Simulation summary

L12 InLa₃ (space group Pm3̄m, #221), (111) facet, 11.7 Å film
functional: PBE
electron work function: 3.0 eV

FeIr₃ (space group Pm3̄m, #221), (111) facet, 8.7 Å film
functional: PBE
remark: doubtful
electron work function: 5.4 eV

InTe (space group C2/m), (100) surface, 11.5 Å film
functional: HSEsol
electron work function: 4.5 eV

B₄Co₂Mo (space group Immm, #71), (001) facet, 18.5 Å film
functional: r2SCAN
electron work function: 5.0 eV

CN₂TaW₂ (space group Amm2, #38), (010) facet, 4.4 Å film
functional: PBE
electron work function: 4.5 eV

PtNiSi2, (110) film, about 9 Å thick, with Ru for the outermost Ni
functional: PBE
electron work function: 4.9 eV

CoSbTa (space group F4̄3m, #216), (110) facet, 10.5 Å film
functional: r²SCAN+rVV10
electron work function: 4.5 eV

FeB-type HfSi, (001) facet, 10.3 Å film
functional: LDA
electron work function: 4.3 eV

NTa (space group P6̄2m, #189), (101̄0) facet, 16.5 Å film
functional: PBE
electron work function: 3.9 eV
lab value: NTa (phase not stated): work function = 4.3 eV (film, approximate, gate metal)

AlSb, neutral vacancy on the Al sublattice (V_Al) in a sheet, 36-atom cell
functional: PBEsol
remark: doubtful
electron work function: 4.1 eV

GeLi₂Zn (space group F4̄3m, #216), (110) facet, 4.3 Å film
functional: PBE+D3(BJ)
electron work function: 3.1 eV

bcc W, (111) facet, 10.9 Å film
functional: r²SCAN+rVV10
electron work function: 4.3 eV
lab value: work function = 4.3 eV (single crystal, (111) face, thermionic emission)

ordered Ga₀.₂₅Al₀.₇₅As (space group P3̄m1, #164), (112̄0) facet, 7.5 Å film
functional: PBEsol
electron work function: 5.4 eV

C₅GeSi₂ (space group Cm, #8), (010) facet, 7.5 Å film
functional: r2SCAN
electron work function: 5.1 eV

rock-salt NTi, (001) facet, 18.8 Å film
functional: LDA
electron work function: 3.2 eV
lab value: NTi (Fm-3m): work function = 3.75 eV

zinc-blende AsB, (110) facet, 5.1 Å film
functional: LDA
electron work function: 5.6 eV

AuCdSn₂, (101̄0) slab, about 12 Å thick (on the ordered crystal's own axes)
functional: PBEsol
electron work function: 4.2 eV

BiSSbTe₂, substitutional P impurity at the Te site (P_Te) (next to 2 Bi and 1 Sb) in a sheet, 25% P
functional: revPBE
remark: doubtful
electron work function: 4.3 eV

ordered HfTe₀.₅Se₁.₅ (space group P3̄m1, #164), 2D sheet, 1 layer
functional: LDA
electron work function: 5.2 eV

GeRu (space group Pm3̄m, #221), (110) facet, 8.6 Å film
functional: r2SCAN
electron work function: 4.8 eV

ReW₃ (space group Immm, #71), (010) facet, 8.9 Å film
functional: LDA
electron work function: 5.2 eV

Se₄SnV (space group P2/m, #10), 2D sheet, 1 layer
functional: r2SCAN
electron work function: 5.8 eV

dhcp Al (space group P63/mmc), (10-10) surface, 9.9 Å film
functional: PBE
electron work function: 4.1 eV
lab value: Al (Fm-3m): work function = 4.08 eV (approximate, electrode metal)

BiGa₂Sb (space group R3m, #160), (112̄0) facet, 6.7 Å film
functional: PBE
electron work function: 4.3 eV

GaSe, substitutional Ge impurity at the Ga site (Ge_Ga) in a sheet, 1 in 18
functional: PBE
electron work function: 4.3 eV

Ba₂N (space group R3̄m, #166), (112̄0) facet, 7.9 Å film
functional: r2SCAN
electron work function: 1.9 eV

orthorhombic GeNi (space group Pnma, #62), (001) facet, 11.7 Å film
functional: PBE
electron work function: 4.4 eV

Nb₂SnV (space group Ama2, #40), (010) facet, 11.0 Å film
functional: PBE
electron work function: 4.4 eV

ordered Sc₀.₈In₀.₂N (space group C2/m, #12), (100) facet, 4.6 Å film
functional: PBE
electron work function: 3.3 eV

CrB-type CaSi, (001) facet, 5.8 Å film
functional: LDA
electron work function: 3.7 eV

CoGeNiSi (space group Pmm2, #25), (110) facet, 4.5 Å film
functional: PBE
electron work function: 4.8 eV

CN₃Ti₄ (space group P4/mmm, #123), (110) facet, 10.7 Å film
functional: LDA
electron work function: 3.4 eV